First-principles data

vdW-DF run on TiZr3S4Se4 (P3m1), +1% uniaxial strain along [1-100], other dimensions held finished: calculated band-gap energy = 0.3 eV
PBEsol run on NbVPt14 (Imm2) finished: cell volume per atom = 15 A^3/atom
HSE06 run on Sc2InGaN4 (Ima2) finished: a = 6.767 Å, unit-cell parameter b = 6.788 Å, length of lattice vector c = 9.690 Å, ρ_calc = 4.932 g/cm³, average nearest-neighbor distance = 2.034 Å, d_min(Ga–first shell) = 1.980 Å
LAK run on Ru4CuAl3 (R-3m) finished: average DOS within approximately ±0.2 eV of the Fermi level = 0.942 states/eV per atom